Calculated properties

Ba1 Cs2 S4 Th1 (space group No. 10) was studied in r2SCAN+rVV10, where its Th a-axis RMS displacement at 298 K equals 0.085 angstrom, its Th rms displacement from equilibrium along b, ⟨u_b²⟩^(1/2), at 298 K equals 0.079 angstrom, its rms vibrational amplitude of thorium in the c direction at 298 K equals 0.094 angstrom, its S a-axis RMS displacement at 298 K equals 0.105 angstrom, its S rms displacement from equilibrium along b, ⟨u_b²⟩^(1/2), at 298 K equals 0.104 angstrom and its rms vibrational amplitude of sulfur in the c direction at 298 K equals 0.108 angstrom.

Cs3GdSb2O6 (space group P-3m1) was studied in r2SCAN, where its rms vibrational amplitude of cesium in the c direction at 298 K equals 0.126 angstrom, its rms vibrational amplitude of cesium in a direction perpendicular to c at 298 K equals 0.117 angstrom, its rms vibrational amplitude of gadolinium in the c direction at 298 K equals 0.098 angstrom, its rms vibrational amplitude of gadolinium in a direction perpendicular to c at 298 K equals 0.076 angstrom, its rms vibrational amplitude of antimony in the c direction at 298 K equals 0.092 angstrom and its rms vibrational amplitude of antimony in a direction perpendicular to c at 298 K equals 0.083 angstrom.

Al2 Mg1 Te4 (space group No. 121) was studied in r2SCAN+rVV10, where its rms vibrational amplitude of magnesium in the c direction at 298 K equals 0.125 angstrom, its rms vibrational amplitude of magnesium in a direction perpendicular to c at 298 K equals 0.134 angstrom, its rms vibrational amplitude of aluminum in the c direction at 298 K equals 0.123 angstrom, its rms vibrational amplitude of aluminum in a direction perpendicular to c at 298 K equals 0.114 angstrom, its rms vibrational amplitude of tellurium in the c direction at 298 K equals 0.117 angstrom and its rms vibrational amplitude of tellurium in a direction perpendicular to c at 298 K equals 0.116 angstrom.

Within r2SCAN+rVV10, O6 Sn3 W1 (space group No. 15) is found to have an O a-axis RMS displacement at 298 K of 0.117 angstrom, an O rms displacement from equilibrium along b, ⟨u_b²⟩^(1/2), at 298 K of 0.127 angstrom and an rms vibrational amplitude of oxygen in the c direction at 298 K of 0.115 angstrom.